First-principles data

| Formula | Symmetry | Method | Result |
|---|---|---|---|
| K2NpCl6 | C2/m | r2SCAN+U | Bader volume averaged over K sites 23.5 Å³; Bader volume averaged over Np sites 18.1 Å³; Bader volume averaged over Cl sites 35.7 Å³ |
| BaIn3Sn2 | C2/m, monoclinic | r2SCAN | Bader volume averaged over Ba sites 30.3 Å³; Bader volume averaged over In sites 28.4 Å³; Bader volume averaged over Sn sites 35.7 Å³ |
| BaBi7Ti6O24 | P1, triclinic | r2SCAN | Bader volume averaged over Ba sites 20.6 Å³; Bader volume averaged over Bi sites 17.8 Å³; Bader volume averaged over Ti sites 7.2 Å³; Bader volume averaged over O sites 12.9 Å³ |
| AgCuFeO4 | C2/m, monoclinic | r2SCAN+U | Bader volume averaged over Ag sites 17.4 Å³; Bader volume averaged over Cu sites 9.6 Å³; Bader volume averaged over Fe sites 7.3 Å³; Bader volume averaged over O sites 11.9 Å³ |
| Sr5Sb3 | P6_3/mcm, hexagonal | r2SCAN+rVV10 | Bader volume averaged over Sr sites 23.2 Å³; Bader volume averaged over Sb sites 55.1 Å³ |
| RuNb3(PO4)6 | R3, rhombohedral | r2SCAN | Bader volume averaged over Ru sites 11.9 Å³; Bader volume averaged over Nb sites 8.8 Å³; Bader volume averaged over P sites 2.8 Å³; Bader volume averaged over O sites 16.2 Å³ |
| ZnMnSe2 | P3m1, trigonal | r2SCAN | Bader volume averaged over Zn sites 14.9 Å³; Bader volume averaged over Mn sites 15.1 Å³; Bader volume averaged over Se sites 32.8 Å³ |
| PrIn2Cl5 | Pnma, orthorhombic | r2SCAN+rVV10 | Bader volume averaged over Pr sites 19.0 Å³; Bader volume averaged over In sites 27.7 Å³; Bader volume averaged over Cl sites 29.4 Å³ |
| BiRu2O6 | P-31m, trigonal | r2SCAN | Bader volume averaged over Bi sites 17.6 Å³; Bader volume averaged over Ru sites 10.4 Å³; Bader volume averaged over O sites 12.8 Å³ |
| Ta2Ru5Rh | Pbam, orthorhombic | r2SCAN | Bader volume averaged over Ta sites 12.2 Å³; Bader volume averaged over Ru sites 15.2 Å³; Bader volume averaged over Rh sites 15.4 Å³ |
| MgGa2Se2S2 | R-3m, rhombohedral | r2SCAN+rVV10 | Bader volume averaged over Mg sites 5.6 Å³; Bader volume averaged over Ga sites 13.9 Å³; Bader volume averaged over Se sites 32.7 Å³; Bader volume averaged over S sites 29.3 Å³ |
| CdIn4Sb4S | R3m | r2SCAN+rVV10 | Bader volume averaged over Cd sites 25.1 Å³; Bader volume averaged over In sites 26.6 Å³; Bader volume averaged over Sb sites 40.9 Å³; Bader volume averaged over S sites 33.5 Å³ |
| PdCu5Au2 | I4/mmm, tetragonal | r2SCAN | Bader volume averaged over Pd sites 15.2 Å³; Bader volume averaged over Cu sites 11.3 Å³; Bader volume averaged over Au sites 17.9 Å³ |
| Na2SrZn2O4 | C2/m | r2SCAN | Bader volume averaged over Na sites 9.3 Å³; Bader volume averaged over Sr sites 15.9 Å³; Bader volume averaged over Zn sites 13.6 Å³; Bader volume averaged over O sites 17.1 Å³ |
| LaCuON | P4/nmm | r2SCAN | Bader volume averaged over La sites 19.0 Å³; Bader volume averaged over Cu sites 11.0 Å³; Bader volume averaged over O sites 13.1 Å³; Bader volume averaged over N sites 14.6 Å³ |
| LaSc5Ir4 | P4/mmm, tetragonal | r2SCAN | Bader volume averaged over La sites 34.9 Å³; Bader volume averaged over Sc sites 11.2 Å³; Bader volume averaged over Ir sites 25.5 Å³ |